We ran r2SCAN meta-GGA on neutral Cu_S in ordered CsCuS0.5Se0.5 (Amm2) (36-atom cell) and found that its net spin moment of the cell is 1 μB and its largest spin moment on one atom is 0.114 μB. We ran mTASK on vanadium at the Cd position in cinnabar-phase CdTe (1 in 12) and found that its net spin moment of the cell is 3 μB and its largest spin moment on one atom is 2.872 μB. We ran PBEsol+SOC on As_Se (site 6 of 6) in ordered Mg0.375Cd0.625Se (Pm) (1 in 16) and found that its net spin moment of the cell is 0.978 μB, its largest spin moment on one atom is 0.253 μB and its largest orbital moment on one atom, in size is 0.035 μB. When neutral V_Na (site 1 of 2) in MnCdNa2Cl6 (R3) (30-atom cell) is calculated with DFT-LDA, the net spin moment of the cell is 14 μB and the largest spin moment on one atom is 4.235 μB. We ran TASK on Mo substituting for Bi in Ba2BiTaO6 (R-3) (1 in 4) and found that its net spin moment of the cell is 3.008 μB and its largest spin moment on one atom is 2.554 μB. We ran DFT-LDA on Pb substituting for Tl in TlTaF6 (R-3) (1 in 4) and found that its net spin moment of the cell is 0.975 μB and its largest spin moment on one atom is 0.192 μB. We ran DFT-LDA on a neutral As vacancy (site 1 of 2) in Ga6SbAs5 (P31m) (36-atom cell) (remark: doubtful) and found that its net spin moment of the cell is 0.000 μB and its largest spin moment on one atom is 0.000 μB. We ran HISS on Fe_Nb in Nb3S4 (P63/m) (8.33% Fe) and found that its net spin moment of the cell is 3.296 μB and its largest spin moment on one atom is 3.261 μB. When Br_Cl in Eu2H3Cl (P-3m1) (1 in 4) is calculated with r2SCAN meta-GGA, the net spin moment of the cell is 56 μB and the largest spin moment on one atom is 6.755 μB. When Ca_Mg in VMgO2 (I41/amd) (1 in 8) is calculated with BLYP, the net spin moment of the cell is 0.001 μB and the largest spin moment on one atom is 2.364 μB. We ran r2SCAN+D3(BJ) on neutral V_In (site 2 of 4) in Ga2In4Se5S (P3m1) (36-atom cell) and found that its net spin moment of the cell is 1 μB and its largest spin moment on one atom is 0.205 μB. We ran DFT (PBEsol) on Co substituting for Si (site 3 of 7) in Ge5Si7 (Pmm2) (1 in 28) (remark: doubtful) and found that its net spin moment of the cell is 0.333 μB and its largest spin moment on one atom is 0.219 μB. We ran DFT-LDA on Pb_Ag (5-fold site) in Cr2Ag2O7 (P-1) (1 in 8) and found that its net spin moment of the cell is 1 μB and its largest spin moment on one atom is 0.580 μB. We ran r2SCAN meta-GGA on neutral V_P in ordered GaP0.25As0.75 (Amm2) (32-atom cell) (remark: doubtful: the moment doesn't fit the electron count, so bands are partly filled on this k-mesh) and found that its net spin moment of the cell is 0.887 μB and its largest spin moment on one atom is 0.121 μB. We ran r2SCAN meta-GGA on neutral F_i in ordered Hf0.5Zr0.25Ti0.25O2 (P-42m) (24-atom cell) and found that its net spin moment of the cell is 1 μB and its largest spin moment on one atom is 0.115 μB. We ran DFT (PBEsol) on B_Si in Zn2SiO4-V (Imma) (1 in 4) (remark: doubtful) and found that its net spin moment of the cell is 0.500 μB and its largest spin moment on one atom is 0.068 μB. We ran DFT (PBEsol) on Pb_Al in low-cristobalite AlPO4 (C2221) (1 in 4) and found that its net spin moment of the cell is 1 μB and its largest spin moment on one atom is 0.213 μB. When neutral V_Cl (site 2 of 2) in NiCs2Cl5 (I4mm) (32-atom cell) is calculated with DFT (PBEsol), the net spin moment of the cell is 5 μB and the largest spin moment on one atom is 1.432 μB. When Al_Si (site 4 of 4) in HfSi2C3 (P3m1) (6.25% Al) is calculated with DFT (PBEsol) (remark: doubtful: the moment doesn't fit the electron count, so bands are partly filled on this k-mesh), the net spin moment of the cell is 0.564 μB and the largest spin moment on one atom is 0.051 μB. When neutral V_Cr in Cr2SrK2O8 (R-3m) (26-atom cell) is calculated with DFT (PBEsol) (remark: doubtful: the cell's symmetry or starting geometry may have kept it from a lower structure), the net spin moment of the cell is 6 μB and the largest spin moment on one atom is 1.451 μB. When Te_Br in LiBr (P42/mnm) (1 in 16) is calculated with BEEF-vdW, the net spin moment of the cell is 0.999 μB and the largest spin moment on one atom is 0.433 μB. When Ga_Mg (site 2 of 2) in β-MoMgO4 (12.5% Ga) is calculated with DFT-LDA, the net spin moment of the cell is 1 μB and the largest spin moment on one atom is 0.506 μB. We ran MS2 on Mg_Li in LiO (C2/m) (12.5% Mg) and found that its net spin moment of the cell is 1 μB and its largest spin moment on one atom is 0.441 μB. When N_O (site 3 of 3) in Ti2LaKO6 (P4/mmm) (16.7% N) is calculated with DFT (PBEsol), the net spin moment of the cell is 1 μB and the largest spin moment on one atom is 0.480 μB.